Q: What does r2SCAN meta-GGA give for B3Fe2 [No. 194]?
A: The perceptual lightness L* is 76, the a* coordinate in CIELAB color space is 2, the color parameter b* is 5 and the metric chroma C*ab is 6.

Task: estimate the r2SCAN meta-GGA result for Ag5GaMg2 [No. 55].
Answer: perceptual lightness L* 91, a* coordinate in CIELAB color space -3, color parameter b* 4 and metric chroma C*ab 5

Task: estimate the r2SCAN meta-GGA result for Al4MgNi [No. 63].
Answer: perceptual lightness L* 87, a* coordinate in CIELAB color space 0.00, color parameter b* -1 and metric chroma C*ab 1

Task: estimate the r2SCAN meta-GGA result for CuAg2In4 [C2/m].
Answer: perceptual lightness L* 92, a* coordinate in CIELAB color space 0.00, color parameter b* 0.00 and metric chroma C*ab 0.00

Q: What does r2SCAN meta-GGA give for Al3Ga3Zr2 [No. 47]?
A: The perceptual lightness L* is 75, the a* coordinate in CIELAB color space is 4, the color parameter b* is -3 and the metric chroma C*ab is 6.

Task: estimate the r2SCAN meta-GGA result for fcc actinium.
Answer: perceptual lightness L* 80, a* coordinate in CIELAB color space 4, color parameter b* -4 and metric chroma C*ab 6

Task: estimate the r2SCAN meta-GGA result for Nb5Ta4W [No. 123].
Answer: perceptual lightness L* 76, a* coordinate in CIELAB color space 1, color parameter b* -2 and metric chroma C*ab 2

Task: estimate the r2SCAN meta-GGA result for Sr2NiPd3Sb4 [P-4m2].
Answer: perceptual lightness L* 71, a* coordinate in CIELAB color space 8, color parameter b* 12 and metric chroma C*ab 14

Task: estimate the r2SCAN meta-GGA result for Mg3Rh4Ga [P4/mmm].
Answer: perceptual lightness L* 77, a* coordinate in CIELAB color space 0.00, color parameter b* 3 and metric chroma C*ab 3

Q: What does r2SCAN+rVV10 give for Bi2In2Sn3 [No. 58]?
A: The perceptual lightness L* is 93, the a* coordinate in CIELAB color space is 0.00, the color parameter b* is 1 and the metric chroma C*ab is 1.

Q: What does r2SCAN meta-GGA give for MgRh3Zn2 [No. 123]?
A: The perceptual lightness L* is 74, the a* coordinate in CIELAB color space is 1, the color parameter b* is -4 and the metric chroma C*ab is 4.

Task: estimate the r2SCAN meta-GGA result for Ga3Pd2Y [No. 191].
Answer: perceptual lightness L* 77, a* coordinate in CIELAB color space 0.00, color parameter b* 12 and metric chroma C*ab 12

Task: estimate the r2SCAN meta-GGA result for MgSn3 [No. 221].
Answer: perceptual lightness L* 92, a* coordinate in CIELAB color space 4, color parameter b* 1 and metric chroma C*ab 4

Q: What does r2SCAN meta-GGA give for Nb4Mo11B20 [Immm]?
A: The perceptual lightness L* is 84, the a* coordinate in CIELAB color space is 1, the color parameter b* is 10 and the metric chroma C*ab is 10.

Q: What does r2SCAN meta-GGA give for AlCaIr2Si [No. 129]?
A: The perceptual lightness L* is 78, the a* coordinate in CIELAB color space is -1, the color parameter b* is 5 and the metric chroma C*ab is 6.

Task: estimate the r2SCAN meta-GGA result for PrCoGe3 [I4mm].
Answer: perceptual lightness L* 81, a* coordinate in CIELAB color space -1, color parameter b* 5 and metric chroma C*ab 5

Q: What does r2SCAN meta-GGA give for MgNi4Sn5 [No. 12]?
A: The perceptual lightness L* is 81, the a* coordinate in CIELAB color space is -1, the color parameter b* is 11 and the metric chroma C*ab is 11.

Q: What does r2SCAN meta-GGA give for Cu4Mg3Y2 [No. 12]?
A: The perceptual lightness L* is 83, the a* coordinate in CIELAB color space is 1, the color parameter b* is 7 and the metric chroma C*ab is 7.

Q: What does r2SCAN meta-GGA give for GaRh2Zn6 [No. 12]?
A: The perceptual lightness L* is 77, the a* coordinate in CIELAB color space is -1, the color parameter b* is 1 and the metric chroma C*ab is 1.

Q: What does r2SCAN meta-GGA give for Hf4In2CN [P-3m1]?
A: The perceptual lightness L* is 77, the a* coordinate in CIELAB color space is -1, the color parameter b* is -1 and the metric chroma C*ab is 2.

Task: estimate the r2SCAN meta-GGA result for Hf3Ni12Sc [No. 123].
Answer: perceptual lightness L* 83, a* coordinate in CIELAB color space -1, color parameter b* 4 and metric chroma C*ab 4

Q: What does r2SCAN meta-GGA give for Ca2Mg2Zn15 [No. 166]?
A: The perceptual lightness L* is 88, the a* coordinate in CIELAB color space is -1, the color parameter b* is 0.00 and the metric chroma C*ab is 2.

Task: estimate the r2SCAN meta-GGA result for MgCr4S8 [F-43m].
Answer: perceptual lightness L* 60, a* coordinate in CIELAB color space -3, color parameter b* -6 and metric chroma C*ab 7

Task: estimate the r2SCAN meta-GGA result for HfLi3S6Sc2 [No. 12].
Answer: perceptual lightness L* 50, a* coordinate in CIELAB color space 0.00, color parameter b* -10 and metric chroma C*ab 10

Task: estimate the r2SCAN+rVV10 result for La6RhSe5 [No. 12].
Answer: perceptual lightness L* 53, a* coordinate in CIELAB color space 7, color parameter b* -15 and metric chroma C*ab 17

Q: What does r2SCAN meta-GGA give for AgGaMg3 [No. 12]?
A: The perceptual lightness L* is 92, the a* coordinate in CIELAB color space is 0.00, the color parameter b* is -1 and the metric chroma C*ab is 1.

Q: What does r2SCAN meta-GGA give for Ag2ScY [No. 123]?
A: The perceptual lightness L* is 70, the a* coordinate in CIELAB color space is 6, the color parameter b* is 8 and the metric chroma C*ab is 10.

Task: estimate the r2SCAN meta-GGA result for Ba3Cu2Si4 [No. 12].
Answer: perceptual lightness L* 64, a* coordinate in CIELAB color space 3, color parameter b* -3 and metric chroma C*ab 4

Q: What does r2SCAN+rVV10 give for HgTl2S [R3m]?
A: The perceptual lightness L* is 73, the a* coordinate in CIELAB color space is -2, the color parameter b* is -2 and the metric chroma C*ab is 3.

Task: estimate the r2SCAN meta-GGA result for La3YCu4 [P4/mmm].
Answer: perceptual lightness L* 74, a* coordinate in CIELAB color space 2, color parameter b* -5 and metric chroma C*ab 6

Q: What does r2SCAN meta-GGA give for Sc5Rh4Al [P4/mmm]?
A: The perceptual lightness L* is 73, the a* coordinate in CIELAB color space is 3, the color parameter b* is 8 and the metric chroma C*ab is 9.

Task: estimate the r2SCAN meta-GGA result for Nb4GaSi [P4/mcc].
Answer: perceptual lightness L* 79, a* coordinate in CIELAB color space 1, color parameter b* 0.00 and metric chroma C*ab 1